Computed values

Calculations on the (F_C + Mg_Si) complex in 4H-SiC (4H polytype, charge 0, spin 1/2, on the hexagonal site of C and the quasi-cubic site of Si, about C1 symmetry, nucleus: F with 2 Si at 1.80 to 2.03 Å and 1 Mg at 2.06 Å, part of the defect, 2.62 Å from the atom with the most spin) with HSE (remark: this charge is never the stable one; in a test radical the isotropic part was over 25% off the all-electron value) yield a principal ¹⁹F hyperfine value (smallest in size) of 1213 MHz, a principal ¹⁹F hyperfine value (middle in size) of 1220 MHz, a principal ¹⁹F hyperfine value (largest in size) of 1405 MHz and a core-polarization part of the isotropic ¹⁹F hyperfine coupling of -16.0 MHz.
With LAK on r2SCAN geometries, we obtain for InGaZnO4 (R3m) with Br on 2.78% of the O sites (1.4×10²¹ cm⁻³) (crystal with Ga and Zn in separate layers, periodic array of neutral dopants, site beside 1 Ga and 3 Zn, at the undoped r2SCAN lattice, site symmetry m, no spin-orbit coupling) (remark: not checked against measurements) a band velocity relative to the undoped band's (corrected for the array's band folding, at the Fermi surface) of 1, a spectral weight kept by the unfolded band (at the Fermi surface) of 96 %, a share of the band on Br (at the Fermi surface) of 1.1 % and a share of the band on the replaced atom before doping (at the Fermi surface) of 1.2 %.
Calculations on the band of the symmetric N-C stretch of CH3 bonded to N (3 modes per cell) at the reacting site after the step N-H* + Hf(NMe2)4 → N-Hf(NMe2)3* + HNMe2 on β-phase Si3N4 (10-10) surface with areal densities of 4.5 NH2/nm² and 4.5 NH/nm² (cell covering 1.3 square nanometres) with r2SCAN+rVV10 (remark: not checked against measurements; the product may have lower forms) yield an infrared intensity (per cell, field normal to the surface) of 50 km/mol.
Calculations on the gas-phase dissociative electron attachment e⁻ + TiCl3(hfac) → TiCl3⁻ + hfac (hfac: hexafluoroacetylacetonato) with r2SCAN-D4//ωB97X-D3(BJ) (remark: not checked against measurements) yield a thermochemical threshold energy at 0 K of 2.19 eV.
With r²SCAN, we obtain for B on Ga's site next to interstitial N in wurtzite GaN (space group P63mc) (charge +2, Cs symmetry, local vibrational mode: the 11th highest of 11, in a phonon gap) (remark: its lab check passed, but had no case like this) a harmonic wavenumber of 400 cm-1, a harmonic wavenumber (¹⁵N in place of ¹⁴N at the defect's N) of 397 cm-1 and a harmonic wavenumber (¹⁰B in place of ¹¹B at the defect's B) of 401 cm-1.
Calculations on P_i in cubic AlMo3 (space group Pm-3n, No. 223) (lowest-energy site, P coordinated by 3 Mo and 2 Al, host Mo pushed off lattice sites) with r²SCAN yield a Bader charge of P of -1.47 e and a Bader volume of P of 16.0 Å³.
Calculations on Li_La in hexagonal La2O3 (space group P-3m1, No. 164) with r2SCAN with HSE06 band edges (remark: a further charge may be stable) yield a highest stable charge of 0.00 e and a lowest stable charge of -2 e.
Calculations on the reaction Ir(MeCp)(cod)* → Ir(cod)* + (MeCp)* on Ir(211) precovered with 1.1 (MeCp) per nm² (1.82 nm² cell, cod: 1,5-cyclooctadiene) with rev-vdW-DF2 (remark: this method missed its lab check on clean surfaces' barriers; an adsorbate's ring lies on the surface, and has nearly left its metal) yield an activation barrier from the adsorbed reactant of 0.11 eV.
With r2SCAN-D4//ωB97X-D3(BJ), we obtain for the gas-phase protolysis SiCl(CH3)3 + CH3C(O)OH → SiCl(CH3)2(OC(CH3)(O)) + CH4 (remark: the same calculation in ωB97M-V missed its lab check on activation energies) an activation enthalpy at 298 K (from separated reactants, singlet path) of 127.0 kJ/mol.
Calculations on the (N_O + Sn_Ga) complex in β-Ga2O3 (space group C2/m, No. 12) (charge +1, spin 1/2, on the Ga site with 6 O at a mean 2.00 Å and the O site with 3 Ga at a mean 1.87 Å, about Cs symmetry, nucleus: O with 3 Ga at 1.84 to 1.97 Å, 2.91 Å from the atom with the most spin) with r2SCAN on HSE06 geometries yield a quadrupole coupling eQVzz/h of ¹⁷O of 5.73 MHz and a net spin on the atom (in its Voronoi cell) of 0.035 electrons.
Calculations on a Si dangling bond (backed by three Si, a centre of the Pb family) near the interface of SiO2/Si(001) (model 3) (0.9 Å into the Si from interface 1, total charge 0, reaction: Si-H + HF → Si-F + H2) with HISS (remark: one path at one site in one model; not checked against measurements) yield an energy of the initial state relative to the neutral passivated site alone and HF in the gas of -0.20 eV, an energy of the transition state relative to the neutral passivated site alone and HF in the gas of 1.57 eV and a reaction energy from separated reactants to separated products of -0.79 eV.
With LDA, we obtain for polar Pca2₁ ZrO2 with cation-site Nb and anion-site N fractions of 6.25% and 3.12% respectively (zero stress, one Zr30Nb2O62N2 SQS supercell, coherent switching, oxygen moving across the cation planes, Pbcm pathway) (remark: the same calculation in r2SCAN+rVV10 missed its lab check; real films switch at far lower fields) an intrinsic coercive field from the path's steepest slope (forward) of 14.6 MV/cm and an intrinsic coercive field from the path's steepest slope (backward) of 14.4 MV/cm.
Calculations on a Re adatom on Pt(111) with r2SCAN+rVV10 yield a distance to the nearest Pt atom (at its lowest site) of 2.32 Å, a height above the clean surface's outermost atom (at its lowest site) of 1.50 Å, a Bader charge (at its lowest site) of 0.74 e, a magnitude of its Hirshfeld spin moment (at its lowest site) of 1.10 μB and an energy in the hcp hollow less that in the fcc hollow of 0.240 eV.
Calculations on Ga-substituted Pbca ZrO2 (antipolar orthorhombic), Ga/(all cations) = 6.25%, compensating O vacancy site fraction = 1.56% (epitaxial constraint: polar phase (111), biaxial strain -1%, orientation of lowest energy for this phase, 1 SQS, Zr30Ga2O63) with LDA (remark: not checked against measurements) yield a shortest edge of the pseudocubic cell of 4.959 Å, a middle edge of the pseudocubic cell of 5.015 Å and a longest edge of the pseudocubic cell of 5.171 Å.
Calculations on an O atom (bonded to 1 Ga and 3 Zn at 1.88 to 2.08 Å) in amorphous 1:1:2 indium-gallium-zinc oxide (melt-quench model no. 8, without defects) with HSE06 on r2SCAN geometries (remark: such values missed their lab check; a learned potential made the glass) yield a quadrupole coupling C_Q of ¹⁷O of -4.41 MHz.
Calculations on a Ga DB (As_2O back-bonded) near Al2O3/In0.5Ga0.5As(001) with cation termination (0.5 Å into the In0.5Ga0.5As from interface 1, the upper cation-terminated (001) face of In0.5Ga0.5As against Al2O3, total charge 0, reaction: Ga-H + H2O → Ga-OH + H2) with HSE (remark: one path at one site in one model; not checked against measurements) yield a forward barrier of 1.19 eV.
With harmonic transition-state theory on rev-vdW-DF2, we obtain for dissociation of adsorbed SiHN(CH3)2 into adsorbed N(CH3)2 and SiH on the (110) surface of tetragonal MoSi2, Mo/Si-terminated (remark: this method missed its lab check on barriers) a log10 of the forward rate constant in s⁻¹ (200 °C) of 7.3, a log10 of the forward rate constant in s⁻¹ (300 °C) of 8.4, a log10 of the forward rate constant in s⁻¹ (400 °C) of 9.2 and a log10 of the backward rate constant in s⁻¹ (300 °C, per site at unit coverages) of 7.3.
With r2SCAN molecular dynamics, we obtain for a struck F lattice atom in AlF3 (α-AlF3, recoil atom with 2 Al neighbours, 176 atoms, 0 K, launched along [-0.74 -0.26 1 0.58] at 97° to the nearest bonded neighbour, passing 0.1 Å from the F atom 2.9 Å along the track) a farthest excursion of the struck atom (after a recoil of 11.9 eV) of 1.62 Å, a farthest excursion of the struck atom (after a recoil of 14.3 eV) of 1.71 Å, a farthest excursion of the struck atom (after a recoil of 17.2 eV) of 1.81 Å, a farthest excursion of the struck atom (after a recoil of 20.6 eV) of 3.28 Å, a farthest excursion of the struck atom (after a recoil of 22.6 eV) of 3.21 Å and a farthest excursion of the struck atom (after a recoil of 24.8 eV) of 3.27 Å.
With LAK on r2SCAN geometries, we obtain for an O atom (bonded to 2 Ga and 1 Zn; 3.31 Å from the defect) at an O vacancy holding one H (charge +1; as H on metal; the missing O was bonded to 2 Ga and 1 Zn; nearest metals Ga at 1.5 Å, Ga at 2.1 Å, Zn at 2.3 Å, Ga at 3.3 Å and Ga at 3.4 Å) in amorphous Ga-Zn mixed oxide with a molar Ga-to-Zn ratio of 1:1 (remark: such values missed their lab check; a learned potential made the glass) a quadrupole coupling C_Q of ¹⁷O of 4.70 MHz.
Calculations on the gas-phase abstraction Sb(N(CH3)2)3 + H → Sb(CH3NCH2)(N(CH3)2)2 + H2 with ωB97X-D3(BJ) yield a C-H distance (reacting bond in the first reactant) of 1.11 Å, a C-H Mayer bond order (reacting bond in the first reactant) of 0.95, a Hirshfeld charge on the Sb in the first reactant of 0.45 e and a Hirshfeld charge on the C at the reaction site in the first reactant of -0.08 e.
Calculations on the gas-phase ligand exchange MoO2(acac)2 + SiH3N(CH3)2 → MoO2(N(CH3)2)(acac) + SiH3OC(CH3)(CHC(CH3)(O)) (acac: acetylacetonate) with PBE0-D3(BJ)//ωB97X-D3(BJ) (remark: not checked against measurements) yield a transition-state enthalpy at 298 K (relative to the separated reactants, singlet path, step 2 of 2) of 22.5 kJ/mol.
With RPBE//rev-vdW-DF2, we obtain for SiH2CH3(ads) on NbSi2(10-12) with Si termination and a precoverage of 13.7 Si/nm² (1.53 nm² of surface per periodic cell) (remark: the same calculation in rev-vdW-DF2 missed its lab check on clean surfaces; the layer has a lower arrangement that the search missed) a formation energy (against CH4(g), SiH4(g) and H2(g)) of 0.00 eV and a change in adsorption energy from the clean surface (positive if weaker) of 0.07 eV.
With HSE06-D3(BJ)//r2SCAN+rVV10, we obtain for the ligand transfer F* + HCOOH → HCOO* + HF, which hands HCOO to a top Al atom (originally bonded to 2 O and 2 F) on fluorinated α-phase Al2O3(0001) with 10.2 F per square nanometre (simulation cell with a 1.37 nm² cross-section parallel to the surface) (remark: r2SCAN+rVV10 missed its lab check on barriers; a lower path may exist; the starting site has a lower form) an activation barrier (from the adsorbed state) of 1.30 eV, a transition-state energy (relative to the separated reactants) of -0.32 eV, a reverse barrier (from the adsorbed products) of 0.86 eV and an overall barrier (largest rise from any state to a later one, desorption included) of 1.30 eV.
Calculations on Zn on Si's site near the interface of pseudomorphic Si0.75Ge0.25 on Si(001) (2.0 Å into the Si from interface 1, at a site bonded to 4 Si) with HSE (remark: one site in one model; a charge may be bound only by the small cell; this method missed its lab check) yield an isotropic Si-29 hyperfine coupling of the atom with the most spin (charge state +1) of -81.1 MHz.